DFT results

Calculations on L12 HfAl₃ with r2SCAN (remark: with spin-orbit coupling) yield a signed distance to the hull of all other phases (positive above) of 31 meV/atom. Calculations on Zn₅BeGa₂Al₁₀O₂₄ (No. 5) with r2SCAN yield a signed distance to the hull of all other phases (positive above) of 22 meV/atom. Calculations on ScAg3Hg2 (P-62m) with r2SCAN yield a signed distance to the hull of all other phases (positive above) of 25 meV/atom and a total DOS at the Fermi energy of 0.34 per eV per atom. With r2SCAN, we obtain for Ti3Au2C2 (R-3m) a signed distance to the hull of all other phases (positive above) of 40 meV/atom, a cohesive energy of 5.90 eV per atom and a total DOS at the Fermi energy of 0.33 per eV per atom. With r2SCAN, we obtain for TaWC (No. 129) (remark: with spin-orbit coupling) a signed distance to the hull of all other phases (positive above) of 54 meV/atom. With r2SCAN, we obtain for ordered In₀.₅GaAl₀.₅O₃ (No. 11) a signed distance to the hull of all other phases (positive above) of 39 meV/atom. Calculations on Hf₂BN (No. 194) with r2SCAN yield a signed distance to the hull of all other phases (positive above) of 39 meV/atom and a total DOS at the Fermi energy of 0.24 per eV per atom. Calculations on Li₄Sr₃Si₂N₆ (No. 8) with r2SCAN yield a signed distance to the hull of all other phases (positive above) of 56 meV/atom. With r²SCAN+rVV10, we obtain for Tl₁₅Sr₁₆AuBr₃₂Cl₁₆ (No. 1) (remark: with spin-orbit coupling) a signed distance to the hull of all other phases (positive above) of 72 meV/atom. Calculations on Rb₄PbSnGe₂ (No. 82) with r²SCAN+rVV10 yield a signed distance to the hull of all other phases (positive above) of 6 meV/atom. With r²SCAN+rVV10, we obtain for K₂ZnZrSe₃S (No. 8) a signed distance to the hull of all other phases (positive above) of 24 meV/atom. Calculations on Ag₅MgBeAl₅Te₁₂ (No. 5) with HSEsol yield a signed distance to the hull of all other phases (positive above) of 11 meV/atom.